Simulation summary

| Compound | Symmetry | System | Theory | Remark | Result | lab value |
|---|---|---|---|---|---|---|
| lithium bismuthate (LiBiO₃) | R-3, no. 148 | neutral bismuth vacancy (VBi), 40-atom cell, from the pure elements | r2SCAN+rVV10 | - | energy of formation 10.04 eV | - |
| normal spinel zinc orthostannate | Fd-3m, no. 227 | nitrogen-on-oxygen substitution (NO), 6.25% N | B3LYP | - | M_tot per cell 1 μ_B; largest atomic spin magnetic moment 0.569 μ_B | - |
| Al6 Co1 (001) | C2/m, no. 12 | 19.0 Å film | optB88-vdW | doubtful: it includes the strain energy of another functional's geometry | specific surface energy 0.97 J/m2 | - |
| w-boron nitride (11-20) | - | 6.4 Å film | HSE03 | - | E_vac − E_CBM 2.44 eV | BN (cubic, F-43m): electron affinity = -0.3 eV |